| compound | space group | method | E(VB) − E(VB−1) [eV] |
|---|---|---|---|
| CuScSe$_{3}$Sr | No. 63 | r2SCAN | 0.04 |
| RuSbTa | No. 216 | r2SCAN | 0.00 |
| In$_{5}$La$_{9}$S$_{21}$ | No. 146 | r2SCAN | 0.02 |
| Rb$_{2}$Se$_{6}$Y$_{2}$Zr | No. 12 | r2SCAN+rVV10 | 0.00 |
| Ag$_{3}$Cl$_{8}$Pa | No. 21 | r2SCAN+rVV10 | 0.02 |
| C$_{12}$H$_{13}$Br$_{2}$N$_{3}$Pd | No. 2 | r2SCAN+rVV10 | 0.00 |
| C$_{6}$H$_{16}$Cl$_{2}$N$_{2}$Pd | No. 9 | r2SCAN+rVV10 | 0.00 |
| Ac$_{2}$At$_{2}$Ge | No. 166 | r2SCAN+rVV10 | 0.00 |
| AgAs$_{3}$Mg$_{4}$O$_{12}$ | No. 122 | r2SCAN | 0.00 |
| Br$_{6}$CaSn$_{2}$ | No. 12 | r2SCAN+rVV10 | 0.02 |
| Cs2HgCl4 | Pnma | r2SCAN+rVV10 | 0.00 |
| Ag$_{2}$MgS$_{4}$Si | No. 121 | r2SCAN | 0.00 |